Simulation summary

Na2MoF5 (space group #15) by hybrid DFT (HSE06) → calculated energy band gap 3.98 eV
BaSrLa2Ir (space group #123) by DFT (r2SCAN) → real part of the relative permittivity at 633 nm -1.0, dielectric loss factor ε″ at 633 nm wavelength 16
Hf2RuGa2 (space group #127) by DFT (r2SCAN) → magnetic moment per atom 0.05 μ_B/atom
Pu(TeO3)2 (space group #14) by hybrid DFT (HSE06) → calculated energy band gap 2.79 eV
HfCo4Cu (space group #216) by DFT (r2SCAN) → magnetic moment per atom 0.97 μ_B/atom
C12H12N6O8 (space group #14) by hybrid DFT (HSE06) → calculated min. direct gap 3.53 eV, calculated Eg (with SOC) 3.49 eV
GdCu2O4 (space group #15) by DFT (r2SCAN) → mean Bader atomic volume of gadolinium 13.7 Å^3, mean Bader atomic volume of copper 9.3 Å^3, mean Bader atomic volume of oxygen 11.4 Å^3
Mg3Pt2Sn2 (space group #194) by DFT (r2SCAN) → Pt 5d PDOS per atom integrated over occupied states 9.2, centre of gravity of the occupied Pt 5d states with respect to the Fermi energy -3.78 eV, Sn 5s PDOS per atom integrated over occupied states 1.6, centre of gravity of the occupied Sn 5s states with respect to the Fermi energy -7.52 eV, Sn 5p PDOS per atom integrated over occupied states 3.0, centre of gravity of the occupied Sn 5p states with respect to the Fermi energy -3.22 eV
SrMn3(BO3)4 (space group #5) by r2SCAN+U → magnetic moment per atom 0.55 μ_B/atom
Au3ZnSb2 (space group #139) by DFT (r2SCAN) → mean Bader atomic volume of gold 24.3 Å^3, mean Bader atomic volume of zinc 14.5 Å^3, mean Bader atomic volume of antimony 21.9 Å^3
FrH5I2O6F4 (space group #14) by DFT (r2SCAN) → francium electric field gradient (Vzz) 9.84 ×10²¹ V/m², (Vxx − Vyy)/Vzz at the Fr site 0.89, iodine electric field gradient (Vzz) -68.0 ×10²¹ V/m², (Vxx − Vyy)/Vzz at the I site 0.79, I quadrupolar coupling constant CQ (absolute value) 1131 MHz, I NQR frequency ν_NQR (highest line) 310 MHz
IrPt5 (space group #12) by DFT (r2SCAN) → Fermi-level DOS including spin-orbit effects 1.46 per eV per atom, E_coh with spin-orbit coupling 5.31 eV atom⁻¹
Ca12MgAg5 (space group #71) by DFT (r2SCAN) → single-crystal elastic constant C11 42.3 GPa, single-crystal elastic constant C12 19.6 GPa, single-crystal elastic constant C13 22.0 GPa, single-crystal elastic constant C22 39.7 GPa, single-crystal elastic constant C23 16.6 GPa, single-crystal elastic constant C33 45.0 GPa
alpha-Sn2P2O7 (space group P21/c) by DFT (r2SCAN) → single-crystal elastic constant C11 37.7 GPa, single-crystal elastic constant C12 29.0 GPa, single-crystal elastic constant C13 6.7 GPa, single-crystal elastic constant C22 77.8 GPa, single-crystal elastic constant C23 11.2 GPa, single-crystal elastic constant C33 58.5 GPa
Sc3Ni7Al2 (space group R-3m) by DFT (r2SCAN) → single-crystal elastic constant C11 264 GPa, single-crystal elastic constant C12 91.7 GPa, single-crystal elastic constant C13 94.0 GPa, single-crystal elastic constant C33 281 GPa, single-crystal elastic constant C44 63.9 GPa, single-crystal elastic constant C14 12.5 GPa
ScVCo (space group #74) by DFT (r2SCAN) → bulk resistivity times mean free path along the axis where the product is largest 16.9 ×10⁻¹⁶ Ω m², transport spin polarisation 12 %
CsHI4 (space group #2) by r2SCAN+rVV10 → H quadrupolar coupling constant CQ (absolute value) 0.076 MHz, H NQR frequency ν_NQR (highest line) 0.058 MHz
MgFeP (space group #129) by DFT (r2SCAN) → phosphorus electric field gradient (Vzz) 0.55 ×10²¹ V/m², (Vxx − Vyy)/Vzz at the P site 0.00
MnFeN2 (space group I-42d) by hybrid DFT (HSE06) → calculated bandgap Eg for a single spin orientation 2.49 eV
AlTiW2O8 (space group P-1) by r2SCAN+U → Ti quadrupolar coupling constant CQ (absolute value) 13.2 MHz, Ti NQR frequency ν_NQR (highest line) 2.65 MHz
Sr2Au7In2 (space group #12) by DFT (r2SCAN) → mean Bader atomic volume of strontium 18.7 Å^3, mean Bader atomic volume of gold 24.4 Å^3, mean Bader atomic volume of indium 21.8 Å^3
MnBrF (space group #11) by r2SCAN+U+rVV10 shifted to the HSE06 gap → 589 nm refractive index for polarization 32° off the c-axis 1.77, index of refraction at 53° to the a-axis for a wavelength of 589 nm 1.81, RI at 589 nm (along b) 1.82
BiOSe (space group #139) by DFT (r2SCAN) → mean Bader atomic volume of bismuth 19.9 Å^3, mean Bader atomic volume of oxygen 12.5 Å^3, mean Bader atomic volume of selenium 29.6 Å^3
MgCr3(SO4)6 (space group P1) by r2SCAN+U shifted to the HSE06 gap → 589 nm refractive index for polarization 29° off the c-axis 1.42, principal refractive index at 589 nm (44° from b) 1.55, index of refraction at 52° to the a-axis for a wavelength of 589 nm 1.68